Calculated properties

DFT-r2SCAN run on Si:Ge (Fd-3m, [Ge] = 3.9×10²⁰ cm⁻³, 0.781% of Si sites), periodic charge-neutral doping, pristine r2SCAN lattice constants, SOC not included (remark: not checked against measurements) finished: calculated band gap of the undoped host = 0.779 eV, calculated gap between the doped cell's filled and empty bands (at the sampled k-points) = 0.776 eV
rev-vdW-DF2 run on bare Cu(111) surface, ordered monolayer of the thiol C11H24OS (R-SH → RS* + ½ H2, R = 11-hydroxyundecyl), surface density 5.21 molecules per nm², 2 in each cell (remark: this kind of calculation missed its lab check; without the metal adatoms that real thiolates bind; such tilts were far too large) finished: mean tilt of the tails from the surface normal = 25 degrees
r2SCAN+rVV10 run on hydroxylated α-Al2O3(0001) (15.3 bridging OH/nm²), band of the bend of OH bonded to two Al (the 3rd highest in wavenumber of 5 such; 4 modes per cell) at the reacting site after the step O-H* + MoCl5 → O-MoCl4* + HCl, 1.4 nm² supercell (remark: not checked against measurements; the product may have lower forms) finished: infrared intensity (per cell, field normal to the surface) = 81 km/mol
DFT-HSE06 run on monoclinic HfO2 [P21/c], S on O's site, charge -1, spin 1/2, on the O site with 3 Hf at a mean 2.08 Å, about C1 symmetry, nucleus: S with 3 Hf at 2.37 to 2.52 Å and 2 O at 2.66 to 2.70 Å, part of the defect, 2.39 Å from the atom with the most spin (remark: the isotropic part lacks core polarization) finished: principal ³³S hyperfine value (smallest in size) = -3.34 MHz, principal ³³S hyperfine value (middle in size) = -3.69 MHz, principal ³³S hyperfine value (largest in size) = -4.13 MHz
r2SCAN+rVV10 run on OH-covered bixbyite-type In2O3(111) with 3.4 nm⁻² bridge-bonded OH, after one-for-one F-for-OH exchange of 2.3 OH nm⁻², surface unit cell of 1.78 nm² (remark: from a provisional projection) finished: mean F-In ICOHP (added F bonded to 2 In) = -2.89 eV, mean F-In bond order ICOBI (added F bonded to 2 In) = 0.30
RPBE run on isolated Co adatom on the clean (001) surface of tetragonal β-Mo2N-type W2N, any adsorbate–surface reaction included (remark: the same calculation in r2SCAN+rVV10 missed its lab check; it reacts with the surface, and a lower structure may well be missing; the surface is metastable, as it has a lower form) finished: binding energy against the free atom (positive if bound) = 4.41 eV
transition-state theory on r2SCAN+rVV10 run on hydroxylated m-ZrO2(-111) slab carrying 4.5 bridging OH per nm², butanethiol adsorbed, 1.33 nm² surface unit cell (remark: not checked against measurements; includes a rearrangement of the surface) finished: Arrhenius activation energy of molecular desorption (250 °C) = 1.06 eV, log10 of the prefactor of molecular desorption in s⁻¹ (250 °C) = 17.8, log10 of the rate constant of molecular desorption in s⁻¹ (150 °C) = 5.2, log10 of the rate constant of molecular desorption in s⁻¹ (250 °C) = 7.6, log10 of the rate constant of molecular desorption in s⁻¹ (350 °C) = 9.2, log10 of the rate constant of molecular desorption in s⁻¹ (450 °C) = 10.4
DFT-HSE06 run on Sn-for-B substitution in a suspended h-BN monolayer finished: most stable charge with Fermi level in mid gap = -1 e, highest stable charge = 0.00 e, lowest stable charge = -1 e
RPBE run on Al4Ca [I4/mmm, no. 139], paired Al and Ca vacancies (remark: not checked against measurements) finished: binding energy (positive if they attract) (Al vacancy and Ca vacancy) = 0.05 eV
ωB97M-V/SMD//B3LYP-D4 with 12 explicit outer waters and a learned potential's vibrations run on aqueous conversion of [Zn(C2H7NO)(OH)(H2O)]⁺ (tetrahedral, singlet, ligand bound by 1 alcohol OH and 1 amine N, protonated at coordinated alcohol O) to [Zn(C2H7NO)(OH)(H2O)4]⁺ (octahedral, singlet, ligand bound by 1 amine N, protonated at alcohol O), balanced by liquid water; ligand, in any protonation state: ethanolamine (remark: not checked against measurements; unsure by about 10 kJ/mol) finished: standard Gibbs energy change at 25 °C = 0.0 kJ/mol
PBE0-D3(BJ) run on gas-phase reaction Ir(hfac)(C2H4)2 + NH3 → Ir(NH2)(C2H4)2 + Hhfac, hfac: hexafluoroacetylacetonato (remark: not checked against measurements) finished: reaction enthalpy at 298 K = 170.7 kJ/mol, reaction entropy at 298 K and 1 bar = 59 J/(mol K)
DFT-r2SCAN run on indium gallium oxide (amorphous, 1 In per 1 Ga), Ga atom (bonded to 4 O; 2.68 Å from the defect) at an O vacancy holding one H (charge +1; as H on metal; the missing O was bonded to 1 In and 3 Ga; nearest metals Ga at 1.8 Å, In at 2.0 Å, Ga at 2.5 Å, Ga at 2.7 Å and Ga at 3.0 Å) (remark: not checked against measurements; a learned potential made the glass; without the cell's charged background, about 0.2 eV higher per unit of positive charge; with the core hole its sign may differ) finished: initial-state Ga 1s binding-energy shift (relative to its element's mean in the defect-free film) = 0.35 eV, initial-state Ga 1s binding-energy shift (relative to the same atom without the defect) = 0.24 eV
ωB97M-V//ωB97X-D3(BJ) run on gaseous YH, name: yttrium monohydride finished: Y 5s share of the orbital emptied by vertical ionization = 76 %, Y 4d share of the orbital emptied by vertical ionization = 13 %, share of the orbital emptied by vertical ionization that lies outside the free atoms' occupied shells = 8 %, root-mean-square radius of the orbital emptied by vertical ionization = 2.1 Å
rev-vdW-DF2 run on the reaction cyclo[CCCHCHCHCH]* → cyclo[CCCCHCHCH]* + H* on Rh(211) (remark: this method missed its lab check) finished: activation barrier from the adsorbed reactant = 0.93 eV
PBE0-D3(BJ) on r2SCAN+rVV10 geometries run on non-crystalline Y2O3, over 5 realizations of a 105-atom cell (remark: a learned potential made the glass) finished: calculated median gap at Γ with tail states = 5.94 eV
RPBE//rev-vdW-DF2 run on reaction H2* → 2 H* on Si-terminated C54-TiSi2(111) (remark: DFT didn't follow the whole path) finished: activation barrier from the adsorbed reactant = 0.39 eV, energy of the transition state relative to the gas-phase reactant = 0.41 eV